1. clean amorphous InGaZnO4, surface Zn atom (bonded to H and 3 O; 0.9 Å below the adsorbate-free surface's top heavy atom) beside intact adsorbed SiHCl3, θ = 0.86 nm⁻²: r2SCAN on r2SCAN+rVV10 geometries (remark: one small patch, and a learned potential made the glass; partly dissociated, with a bond stretched by over 18%; at best metastable, as a reacted form is lower) ground-state q_Bader(Zn) 1.18 e, final-state Bader charge of Zn, including the core-hole charge 1.74 e